First-principles data

Calculations on an O atom (bonded to 1 In, 1 Ga and 2 Zn; 3.17 Å from the defect) at an O vacancy (charge +2; the missing O was bonded to 2 In, 1 Ga and 1 Zn; nearest metals Zn at 2.2 Å, In at 2.5 Å, In at 2.6 Å, Ga at 3.0 Å and Ga at 3.3 Å) in reduced-density amorphous InGaZnO₄ (ρ = 5.53 g cm⁻³) with HSE06 on r2SCAN geometries (remark: such values missed their lab check; a learned potential made the glass; includes a lasting rearrangement of the glass; the sign means little, as η is near 1) yield a ¹⁷O quadrupole coupling constant (C_Q) of 0.96 MHz.

Calculations on gaseous NbO2F (name: fluorodioxoniobium) with binary-encounter-Bethe (BEB) theory on Hartree-Fock orbitals with an ωB97M-V threshold (remark: not checked against measurements; Hartree-Fock's electronic state may differ from DFT's) yield an electron-impact TICS at 100 eV of 7.47 Å², an electron-impact TICS at 200 eV of 6.61 Å², an electron-impact TICS at 500 eV of 4.23 Å² and an electron-impact TICS at 1000 eV of 2.66 Å².

Calculations on a Mo atom (bonded to 2 O and 2 Cl) of gaseous dichlorodioxomolybdenum (MoO2Cl2) (isolated molecule) with PBEsol ΔSCF on r2SCAN+rVV10 geometries (remark: its lab check passed, but lacked some of these elements; functionals disagree widely; less sure for a transition metal in a compound) yield a core-level Mo 3d5/2 binding-energy shift (relative to Mo bonded to 6 C in gaseous hexacarbonylmolybdenum) of 4.35 eV.

With transition-state theory on RPBE//r2SCAN+rVV10, we obtain for the etch step (*O)2SiF2 + HCOOH(g) → (*O)SiF2(OCHO) + *OH (HCOOH breaking the Si-O back bond) on hydroxylated α-quartz SiO₂(0001) surface with a geminal silanol density of 9.7 OH/nm² (1.44 nm² supercell) (remark: r2SCAN+rVV10 missed its lab check on barriers) a base-10 logarithm of the forward rate per unoccupied site in s⁻¹, from the gas at 1 Torr, 25 °C of -35.1, a base-10 logarithm of the forward rate per unoccupied site in s⁻¹, from the gas at 1 Torr, 250 °C of -20.3, a base-10 logarithm of the forward rate per unoccupied site in s⁻¹, from the gas at 1 Torr, 600 °C of -12.3, a common logarithm of the elementary-step rate constant in s⁻¹ at 25 °C, referenced to the adsorbed state of -25.5 and a common logarithm of the elementary-step rate constant in s⁻¹ at 250 °C, referenced to the adsorbed state of -9.7.

With r2SCAN+rVV10, we obtain for the reaction Si-N + H2 → Si-H + H-N of one molecule with one Si-N bond in amorphous SiOCN with 11% H (modelled as Si40O40N18C10H14) (at one 1.71 Å bond picked as typical, with the attacked Si bonded to 1 O and 3 N, and the leaving N to 3 Si at angles of 117° and 135° to the bond, in the product) (remark: the glass is a bond-switching model; the attacked bond doesn't fully break) a Bader effective charge of the Si being attacked of 3.07 e, a QTAIM charge of the leaving N atom of -2.06 e, a q_Bader(attacking H of the molecule) of -0.71 e and a Bader charge of the transferred hydrogen of 0.46 e.

With a mean-field microkinetic model on rev-vdW-DF2 (worse than guessing on published processes), we obtain for three-step thermal ALD of Ir on the Ir(111) surface with sequential IrCl(CO)₃, O₂ and H₂ exposures (doses: 10 Pa for 2 s then 100 Pa for 10 s then 100 Pa for 10 s, with 5 s purges) (remark: this model missed its lab check; the model has no sink for the precursor's carbon, so any that stays limits growth; the film may be impure) a T_low of the atomic layer deposition window, scanned from 50 to 400 °C of 100 °C.

Calculations on H₂O(a) → OH(a) + H(a) on the Al-terminated (100) face of RuAl with harmonic transition-state theory on rev-vdW-DF2 (remark: this method missed its lab check on barriers) yield a base-10 logarithm of the forward reaction rate constant in s⁻¹ at 200 °C of 10.0, a base-10 logarithm of the forward reaction rate constant in s⁻¹ at 300 °C of 10.4, a base-10 logarithm of the forward reaction rate constant in s⁻¹ at 400 °C of 10.7, a 300 °C reverse rate constant per site at unit coverages, log10(k/s⁻¹) of 1.7 and a log10 of the reactive sticking probability at 300 °C of -0.4.

With rev-vdW-DF2, we obtain for Cp adsorbed on Si-terminated NbSi2(10-12) a total net Bader charge summed over the adsorbate atoms of -0.65 e, a Δφ on adsorption at 1.53 nm² per adsorbate of -0.43 eV and a maximum harmonic vibrational wavenumber of the adsorbate of 3132 cm-1.

Calculations on an In atom (bonded to 6 O; 3.06 Å from the defect) at interstitial H (charge -1; as H on metal; nearest metals Zn at 1.7 Å, In at 1.8 Å, In at 3.1 Å, Zn at 3.1 Å and In at 3.3 Å) in amorphous In-Zn oxide (In:Zn = 1:1) with DFT-r2SCAN (remark: such values missed their lab check, which had only other elements; a learned potential made the glass; usually not the lowest form at this charge; includes a lasting rearrangement of the glass) yield a ¹¹⁵In NMR quadrupolar coupling parameter C_Q of 188 MHz and an asymmetry η_Q of the quadrupole coupling tensor of 0.49.

Calculations on one W atom replacing one Si atom 2.7 Å under the Si-terminated (011) face of IrSi (axes chosen so that b < a < c) with rev-vdW-DF2 (remark: this method missed its lab check on pure metals; a whole plane shifted sideways, so it may depend on the slab's size; reference state: a whole plane shifted sideways, so it may depend on the slab's size) yield a segregation energy E_seg with respect to the same type of site at a depth of 4.5 Å (negative if this site is favoured) of -0.18 eV.

Calculations on the reaction Mo(PhEt)2 → C16H19Mo* + H* (by C-H scission; Mo(PhEt)2 = bis(ethylbenzene)molybdenum) at a full inhibitor layer of ethanol (bound by EtOH → C2H5O* + ½ H2; 6.7 per nm²), less one molecule per cell, on W(110) (clean surface) (lateral cell area 1.48 nm², under 10 Pa of gas) with transition-state theory on rev-vdW-DF2//r2SCAN+rVV10 (remark: not checked against measurements; an unconfirmed saddle; the inhibitors move aside, over an unknown barrier; the reference layer relaxed to a lower form; with estimated vibrations) yield an activation energy for reaction out of the adsorbed state from the Arrhenius equation at 250 °C of 1.15 eV, a base-10 logarithm of the unimolecular rate constant from the adsorbed state in s⁻¹ at 250 °C of 0.6, a log10(k_rev/s⁻¹) at 250 °C of 3.4 and a log10 of the reactive sticking coefficient at 250 °C of -14.9.

With DFT-HSE06, we obtain for nitrogen substituting for oxygen in amorphous gallium zinc oxide with Ga:Zn = 1:1 (O site originally coordinated by Ga (1.83 Å) and three Zn (1.97, 2.07 and 2.31 Å)) (remark: a learned potential made the glass; not checked against measurements, and a related check on crystals missed; one site in one model) an energy change on filling the oxygen vacancy from ½N₂ (charge 0 before and -1 after, Fermi level at the conduction band edge, negative if favourable) of -0.19 eV and an energy change on filling the oxygen vacancy from ½N₂ (charge +2 before and -1 after, Fermi level at the conduction band edge, negative if favourable) of -2.15 eV.

With DFT-r2SCAN, we obtain for an O atom (of a hydroxyl; neighbours In at 2.13 Å (which has 6 O), In at 2.13 Å (5 O); H at 0.982 Å; 0.98 Å from the defect) at interstitial H (charge +1; as a hydroxyl; nearest metals Ga at 2.4 Å, In at 2.7 Å, In at 2.8 Å, Ga at 3.1 Å and Ga at 3.3 Å) in amorphous In-Ga oxide (In:Ga = 1:1) (remark: not checked against measurements; a learned potential made the glass; without the cell's charged background, about 0.2 eV higher per unit of positive charge; with the core hole its sign may differ) an initial-state oxygen 1s core-electron binding energy minus its mean value in the film without defects of 0.40 eV and a defect-induced initial-state shift in the O 1s binding energy of the same atom of 0.86 eV.

Calculations on Co(CO)2(NO) adsorbed on Co(0001) with r2SCAN+rVV10//rev-vdW-DF2 (remark: the same calculation in rev-vdW-DF2 missed its lab check; some starts fell apart, so it may be short-lived) yield a formation energy w.r.t. Co(s) + CH₄(g) + H₂O(g) + NH₃(g) + H₂(g) of 5.84 eV.

With r2SCAN+rVV10, we obtain for the reaction Si-N + H2O → Si-OH + H-N of one molecule with one Si-N bond in amorphous SiBCN with 8 at.% H (Si₂₈B₂₄N₅₄C₈H₁₀ model) (for a single Si–N bond of 1.71 Å chosen as representative, the attacked Si having 3 N and 1 C nearest neighbours and the leaving N having 1 H and 2 Si, at 114° and 128° to the bond) (remark: this method missed its lab check on reaction energies; the glass is a bond-switching model; this glass's gap and easiest reactions may be those of defects; the attacked bond doesn't fully break) an energy of the product minus that of the free molecule plus the empty glass of 1.09 eV.

Calculations on the gas-phase dissociative electron attachment e⁻ + GeMe3(OCH2CF3) → GeMe2(OCH2CF3)⁻ + CH3 with PBE0-D3(BJ)//ωB97X-D3(BJ) (remark: not checked against measurements) yield a thermochemical reaction threshold ΔE(0 K) of 1.49 eV.

Calculations on an O vacancy in amorphous In2O3 (180-atom sample no. 2) with HISS (remark: a learned potential made the glass; not checked against measurements; corrected for the glass's own relaxation) yield an effective long-range hopping barrier with the deepest site as energy zero, charge +2 of 1.03 eV.

Calculations on the reaction AsH3 → AsH2* + H* on clean Si₀.₅Ge₀.₅(100)-p(2×2) with buckled dimers (surface cell area 1.22 nm²) with optB88-vdW//r2SCAN+rVV10 (remark: r2SCAN+rVV10 missed its lab check on barriers; a lower path may exist; one random arrangement of the alloy) yield a transition-state energy relative to the adsorbed state of 0.34 eV and a transition-state level, with the zero of energy at the separated reactants of -0.45 eV.

Calculations on the etch step (*N)2(*NH)Si(OH) + HF(g) + HF(g) → (*N)2SiF(OH)···*NH2 + HF(g) (HF adding across the Si-N back bond (to *NH), with a second HF as the proton's relay) on β-phase Si₃N₄ (0001) surface functionalized with OH at 6.0 groups/nm² and NH at 6.0 groups/nm² (cell area 1.50 nm²) with transition-state theory on RPBE//r2SCAN+rVV10 (remark: r2SCAN+rVV10 missed its lab check on barriers; a higher saddle may lie on the way; the products lie above the transition state; the surface is metastable, as it has a lower form) yield a decadic logarithm of the barrier-crossing rate constant in s⁻¹ from the adsorbed state at 25 °C of -6.1, a decadic logarithm of the barrier-crossing rate constant in s⁻¹ from the adsorbed state at 250 °C of 1.6 and a decadic logarithm of the barrier-crossing rate constant in s⁻¹ from the adsorbed state at 600 °C of 5.7.

Calculations on Cl at an interstitial site in tetraboron carbide (Cm) with DFT-r2SCAN (remark: this charge state isn't settled) yield a net atomic charge of Cl from Bader analysis, defect charge state +1 of -0.96 e, a net atomic charge of Cl from Bader analysis, defect charge state -2 of -0.87 e and a net atomic charge of Cl from Bader analysis, defect charge state -3 of -0.92 e.

With a mean-field microkinetic model on r2SCAN+rVV10//rev-vdW-DF2 (worse than guessing on published processes), we obtain for the Ru(CH2CHCHCH2)(PhEt)/purge/H₂/purge sequence for thermal Ru ALD on Ru(101̄5) (doses: 10 Pa for 2 s then 100 Pa for 10 s, with 5 s purges, PhEt: ethylbenzene) (remark: this model missed its lab check; every site acts as a step edge in the model; the precursor already loosens a ligand as it lands; the model has no sink for the precursor's carbon, so any that stays limits growth; self-limited growth, with solid C favoured) a net Ru atom uptake per ALD cycle at 400 °C of 0.41 atoms/nm².

Calculations on the reaction Mo(CO)6* → Mo(CO)6(g) at the added Mo atom (originally bonded to 4 Mo) on Mo(110) carrying one adatom (1.75 nm² supercell) with RPBE//r2SCAN+rVV10 (remark: not checked against measurements; a state may be metastable) yield an etch product desorption energy of 2.34 eV.

Calculations on N on the O site in monoclinic hafnium(IV) oxide (3-fold Hf-coordinated O site, mean distance 2.08 Å, total magnetic moment 0 μB for q = +1 and 1 μB for q = 0) with DD-r2SCAN (remark: one charge is never the lowest (negative U); a lower electronic state was found; one vibration describes it poorly; the carrier changes its orbital on the way; such barriers missed their lab check, and real ones can be far lower) yield a Marcus barrier for electron capture in charge state +1 of 0.14 eV.

Calculations on the conversion of adsorbed Rh(CH₃)(CO)₂ and adsorbed hydrogen into adsorbed Rh(CO)₂ and adsorbed CH₄ on Al/Rh-terminated RhAl(110) with harmonic transition-state theory on RPBE//rev-vdW-DF2 yield a log10(k_f/s⁻¹) at 200 °C, per site at unit coverages of 6.4, a log10(k_f/s⁻¹) at 300 °C, per site at unit coverages of 7.6, a log10(k_f/s⁻¹) at 400 °C, per site at unit coverages of 8.5 and a 300 °C reverse rate constant per site at unit coverages, log10(k/s⁻¹) of -1.8.

With DFT-r2SCAN, we obtain for a Zn atom (bonded to 4 O; to 5 O without the defect; 2.12 Å from the defect) at an O vacancy (charge 0; the missing O was bonded to 4 Zn; nearest metals Zn at 1.7 Å, Zn at 1.8 Å, Zn at 2.0 Å, Zn at 2.1 Å and Zn at 2.8 Å) in amorphous 1:1:4 indium-gallium-zinc oxide (remark: not checked against measurements; a learned potential made the glass; with the core hole its sign may differ) an initial-state zinc 1s core-electron binding energy minus its mean value in the film without defects of 0.62 eV and a defect-induced initial-state shift in the Zn 1s binding energy of the same atom of 0.60 eV.

Calculations on the gas-phase dissociative electron attachment e⁻ + TaHCl4 → TaHCl3⁻ + Cl with PBE0-D3(BJ)//ωB97X-D3(BJ) (remark: not checked against measurements) yield a thermochemical reaction threshold ΔE(0 K) of 2.36 eV.

Calculations on the band of the antisymmetric Si-C stretch of CH3 bonded to Si (mixed with the rock of CH3 bonded to Si; one mode per cell) at the reacting site after the step SiMe3(NMe2) → SiMe3* + NMe2* on bare α-Al2O3(0001) (1.4 nm² cell) with rev-vdW-DF2 (remark: not checked against measurements; the product may have lower forms) yield an integrated IR absorption intensity per cell, polarised along the surface normal of 12 km/mol.

Calculations on an ordered alloy formed by replacing 1 out of every 16 Si atoms with Se in elemental silicon (Fd3̄m) (neutral Si₁₅Se supercell, space group F4̄3m, uniaxial tension along [111], all other stress components relaxed) with DFT-r2SCAN yield a tensile stress (true) at 1% extension of 1.16 GPa, a tensile stress (true) at 2.5% extension of 2.97 GPa, a tensile stress (true) at 3.1% extension of 3.75 GPa, a tensile stress (true) at 3.8% extension of 4.56 GPa and a tensile stress (true) at 4.1% extension of 4.97 GPa.

Calculations on a Ge dangling bond backed by two Si and one Ge near the interface of SiO₂ on relaxed Si₀.₂₅Ge₀.₇₅(001) (0.9 Å into the Si0.25Ge0.75 from interface 1, total charge 0, reaction: Ge• + H2 → Ge-H + H) with r2SCAN + harmonic transition-state theory (remark: one path at one site in one model; the released atom ends up bonded, not free; only H's modes are counted; no tunnelling; the same calculation in HSE06 missed its lab check) yield a forward-rate isotope ratio, H over D, at T = 125 °C of 4.5 and a forward-rate isotope ratio, H over D, at T = 400 °C of 2.9.

Calculations on a Zn atom (neighbours O at 1.96, 1.97, 2.01 and 2.05 Å; nearest metal Ga at 2.91 Å; 2.12 Å from the defect) at an O vacancy (charge +2; the missing O was bonded to 2 In and 2 Zn; nearest metals Zn at 1.8 Å, Zn at 2.1 Å, In at 2.3 Å, In at 2.7 Å and Ga at 3.3 Å) in amorphous 2:1:1 indium-gallium-zinc oxide with LAK ΔSCF on r2SCAN geometries (remark: not checked against measurements; a learned potential made the glass; includes a lasting rearrangement of the glass; without the cell's charged background, about 0.2 eV higher per unit of positive charge) yield a XPS chemical shift ΔE_b of the Zn 2p level relative to its mean in the defect-free film of 0.27 eV.

Calculations on Be on the Ga site adjacent to O on the N site in alpha-gallium mononitride (charge 0, C3v symmetry, atom: the defect's O, with 3 Ga and 1 Be as neighbours) with DFT-r2SCAN yield an on-site force constant along the stiffest axis (all other atoms fixed) of 15.1 eV/Å², an on-site force constant along the intermediate principal axis (all other atoms fixed) of 15.0 eV/Å² and a minimum principal value of the onsite force-constant tensor Φ_ii (all other atoms clamped) of 6.32 eV/Å².

With rev-vdW-DF2, we obtain for 2L MoSe₂ (3R, AbA/BcB) (stacking listed bottom to top, anions in uppercase) (remark: not checked against measurements) a VBM relative to the vacuum level above of -5.379 eV and an E_CBM − E_vac (top side) of -4.198 eV.